Computed values

r²SCAN+SOC run on LaScPd2Ga2 in P-3m1, (10-10) surface plane, 11.5 Å thick film (remark: doubtful) finished: density of states within about 0.2 eV of the Fermi energy = 0.749 states/eV per atom
HSE12s run on TiNi4 in I4/m, (110) surface plane, 4.0 Å thick film finished: density of states within about 0.2 eV of the Fermi energy = 0.483 states/eV per atom
DFT (PBEsol) run on YNbSi in I4/mmm, (100) surface plane, 7.9 Å thick film finished: density of states within about 0.2 eV of the Fermi energy = 1.151 states/eV per atom
DFT (PBEsol) run on MgNb2Ir2 in P4/mbm, (100) surface plane, 3.8 Å thick film finished: density of states within about 0.2 eV of the Fermi energy = 1.461 states/eV per atom
DFT (PBEsol) run on HfTaSi, (001) film, about 7 Å thick (on the ordered crystal's own axes), with Nb for the outermost Hf finished: density of states within about 0.2 eV of the Fermi energy = 0.574 states/eV per atom
rev-vdW-DF2 run on HfIrAl2 in Cmcm, (010) surface, 9.6 Å film finished: density of states within about 0.2 eV of the Fermi energy = 0.473 states/eV per atom
v2-sregTM run on MnP-type zirconium monotelluride, (110) surface plane, 8.3 Å thick film finished: density of states within about 0.2 eV of the Fermi energy = 0.806 states/eV per atom
r2SCAN meta-GGA run on Sc3Zn2Ga in P4/mmm finished: density of states within about 0.2 eV of the Fermi energy = 0.701 states/eV per atom
DFT (PBEsol) run on Pt4NiCu4, (001) film, about 7 Å thick (on the ordered crystal's own axes), with Ag for the outermost Cu finished: density of states within about 0.2 eV of the Fermi energy = 1.001 states/eV per atom
DFT (PBEsol) run on Co2Ag in P-3m1, (10-11) surface, 4.5 Å film finished: density of states within about 0.2 eV of the Fermi energy = 1.092 states/eV per atom, degree of spin polarisation around EF = -68.93 %, largest atomic spin magnetic moment = 1.814 Bohr magnetons
DFT (PBEsol) run on Sc3Pt2In in P4/mmm, (101) surface plane, 6.3 Å thick film (remark: doubtful) finished: density of states within about 0.2 eV of the Fermi energy = 0.973 states/eV per atom
HSE06 hybrid DFT run on LaYCu2Si2, (11-20) film, about 8 Å thick (on the ordered crystal's own axes) finished: density of states within about 0.2 eV of the Fermi energy = 0.213 states/eV per atom
HSE03 run on AuCu2InSn4 in P-3m1 finished: density of states within about 0.2 eV of the Fermi energy = 0.387 states/eV per atom
HSE06 hybrid DFT run on Fe4Pd5 in I4/mmm finished: density of states within about 0.2 eV of the Fermi energy = 0.421 states/eV per atom, degree of spin polarisation around EF = -48.88 %, largest atomic spin magnetic moment = 3.479 Bohr magnetons
HISS+SOC run on ScAuZnAl, (110)-oriented film, about 9 Å thick, with cadmium in place of the outermost zinc finished: density of states within about 0.2 eV of the Fermi energy = 0.278 states/eV per atom
optB88-vdW run on Ta3GeSi5, (001) film, about 13 Å thick ({0001} on the underlying hexagonal axes), with Pt for the outermost Si finished: density of states within about 0.2 eV of the Fermi energy = 0.540 states/eV per atom
DFT (PBEsol) run on Hf2TiNi2 in Immm finished: density of states within about 0.2 eV of the Fermi energy = 1.009 states/eV per atom, Hill shear modulus = 35.96 GPa, Hill-averaged Young's modulus = 99.83 GPa, Poisson's ratio (Voigt–Reuss–Hill average) = 0.388, longitudinal sound velocity vl (polycrystalline) = 4.261 km/s, transverse sound velocity vt of the polycrystalline aggregate = 1.823 km/s
r2SCAN meta-GGA run on CaCoSi in P4/nmm, (100) surface plane, 17.4 Å thick film finished: density of states within about 0.2 eV of the Fermi energy = 0.664 states/eV per atom
WC run on BaNiGa2 in R-3m finished: density of states within about 0.2 eV of the Fermi energy = 0.748 states/eV per atom, ⟨vF⟩ = 4.375 10⁵ m/s
vdW-DF2 run on TiCoSi in P21/m, (010) surface, 3.6 Å film finished: density of states within about 0.2 eV of the Fermi energy = 0.921 states/eV per atom, degree of spin polarisation around EF = -5.10 %, largest atomic spin magnetic moment = 0.369 Bohr magnetons
BEEF-vdW run on Mg3Ir2Ag, (110)-oriented film, approximately 11 Å thick, indexed in the ordered unit cell, with Cu on the outermost Ag sites finished: density of states within about 0.2 eV of the Fermi energy = 0.427 states/eV per atom
HSE06 hybrid DFT run on CoAg3Cu2 in C2/m, (110) surface plane, 10.3 Å thick film finished: density of states within about 0.2 eV of the Fermi energy = 0.232 states/eV per atom, degree of spin polarisation around EF = -3.74 %, largest atomic spin magnetic moment = 2.022 Bohr magnetons
DFT (PBEsol) run on CoNi2Ga6 in P-3m1, (10-10) surface, 10.4 Å film finished: density of states within about 0.2 eV of the Fermi energy = 0.552 states/eV per atom
r2SCAN meta-GGA run on Fe6AlSi5 in Immm, (001) surface plane, 17.5 Å thick film (remark: doubtful: the cells may be in different spin or electronic states, so their differences needn't come from the stated change) finished: density of states within about 0.2 eV of the Fermi energy = 0.383 states/eV per atom
DFT (PBEsol) run on NiAgCu2Al6 in Cm, (010) surface plane, 6.2 Å thick film (remark: doubtful) finished: density of states within about 0.2 eV of the Fermi energy = 0.338 states/eV per atom
DFT (PBEsol) run on Ti4Rh5Al in P4/mmm finished: density of states within about 0.2 eV of the Fermi energy = 0.933 states/eV per atom
r2SCAN meta-GGA run on Au3Ge2 in P-1, (100) surface plane, 14.7 Å thick film finished: density of states within about 0.2 eV of the Fermi energy = 0.346 states/eV per atom
HSE06 hybrid DFT run on Co3Zn2Ge2 in R-3m finished: density of states within about 0.2 eV of the Fermi energy = 0.392 states/eV per atom
r²SCAN+rVV10 run on NiCu5 in P-3m1 finished: density of states within about 0.2 eV of the Fermi energy = 0.403 states/eV per atom, degree of spin polarisation around EF = -18.57 %, largest atomic spin magnetic moment = 0.418 Bohr magnetons
r2SCAN meta-GGA run on LaPd2Ga2 in P4/nmm, (100) surface, 4.4 Å film (remark: doubtful) finished: density of states within about 0.2 eV of the Fermi energy = 0.618 states/eV per atom
EV93 run on Ru3Ni in P-6m2, (11-20) surface plane, 5.3 Å thick film finished: density of states within about 0.2 eV of the Fermi energy = 1.353 states/eV per atom, degree of spin polarisation around EF = -6.11 %, largest atomic spin magnetic moment = 0.843 Bohr magnetons
r2SCAN meta-GGA run on Sc2TiZn3 in P4/mmm, (101) surface plane, 12.3 Å thick film finished: density of states within about 0.2 eV of the Fermi energy = 1.038 states/eV per atom